| Formula | Space group | Method | Magnetic moment per atom [μ_B/atom] |
|---|---|---|---|
| CuGa2AsTe2 | I-4m2 | r²SCAN | 0.00 |